Calculated properties

galaxite (MnAl2O4), temperature: 300
functional: Boltzmann equation in PET-OMat, on a structure that the potential relaxed and DFT didn't
remark: without scattering by spins
MLIP-BTE ⟨κ_lat⟩ at 300 K: 13.07 W/(m·K)
lattice thermal conductivity along the most conductive direction at 300 K from the Boltzmann transport equation with a machine-learned potential: 13.07 W/(m·K)
lowest principal lattice thermal conductivity (LTC) at 300 K from a phonon BTE calculation with a machine learning potential (MLP): 13.07 W/(m·K)
κ_L anisotropy (max/min) at 300 K from the phonon BTE with an ML potential: 1.00
κ_L,avg (300 K, isotopically pure, BTE, MLIP): 13.08 W/(m·K)
κ_L along a at 300 K (MLIP, BTE): 13.07 W/(m·K)